Calculated properties

Formula & Symmetry & Method & Remark & Magnetization M [μB per atom] \\
\hline
Br$_{3}$Cl$_{11}$Cs$_{2}$W$_{6}$ & P31c, #159 & DFT-r2SCAN & - & 0.00 \\
Al$_{9}$Cu$_{5}$S$_{20}$Ti & C2/m, #12 & DFT-r2SCAN & - & 0.00 \\
GeHgK$_{2}$Te$_{6}$Zn$_{2}$ & C2/c, #15 & r²SCAN+rVV10 & - & 0.00 \\
Al$_{4}$Rh$_{3}$Ru & Im-3m, #229 & DFT-r2SCAN & - & 0.00 \\
Bi$_{4}$Cu$_{3}$La$_{3}$ & I-43d, #220 & DFT-HSE06 & - & 0.00 \\
orthorhombic silicon diarsenide & - & r²SCAN+rVV10 & - & 0.00 \\
Si$_{3}$Tc$_{5}$ & P6$_{3}$/mcm, #193 & DFT-r2SCAN & - & 0.00 \\
LaGdTi2O7 & P21 & r²SCAN+U & the magnetic order is undecided & 0.32 \\
Be$_{4}$MgS$_{10}$Zn$_{5}$ & Cm, #8 & DFT-r2SCAN & - & 0.00 \\
InGeP & Pmn21 & r²SCAN+rVV10 & - & 0.00 \\
Al$_{5}$Pt$_{3}$Y$_{2}$ & Cmc2$_{1}$, #36 & DFT-r2SCAN & - & 0.00 \\
Cu$_{2}$Te$_{2}$V & I-42d, #122 & HSE06+D3 & - & 0.00 \\
Fe$_{23}$Hf$_{6}$ & Fm-3m, #225 & DFT-r2SCAN & - & 1.74 \\
GeScTe$_{3}$ & R-3, #148 & DFT-r2SCAN & - & 0.00 \\
CuCo4O5 & P-1 & r²SCAN+U+rVV10 & - & 0.00 \\
O$_{5}$SiV$_{2}$ & P-1, #2 & DFT-r2SCAN & the magnetic order is undecided & 0.00 \\
colquiriite-type lithium strontium aluminum fluoride & - & DFT-r2SCAN & - & 0.00 \\
Re$_{4}$Ta$_{3}$Ti & Im-3m, #229 & DFT-r2SCAN & - & 0.00 \\
Hf$_{3}$NSc & Pmn2$_{1}$, #31 & DFT-r2SCAN & - & 0.00 \\
BO$_{3}$Sb & Pc, #7 & DFT-HSE06 & - & 0.00 \\
Bi$_{2}$GeO$_{5}$ & Cmc2$_{1}$, #36 & DFT-HSE06 & - & 0.00 \\
AgGaNa$_{3}$O$_{4}$V & R3m, #160 & DFT-r2SCAN & - & 0.00 \\
BaBiMnSn & I4/mmm, #139 & r²SCAN+rVV10 & - & 0.00 \\
B$_{6}$Mg$_{2}$Mo & P6/mmm, #191 & DFT-r2SCAN & - & 0.00 \\